| Formula | Space group | Method | Electron effective mass m* [m_e] |
|---|---|---|---|
| Pb2HfZrO6 | I4mm | r2SCAN | 0.33 |
| AlN3Sc2 | Immm, orthorhombic | r2SCAN | 0.34 |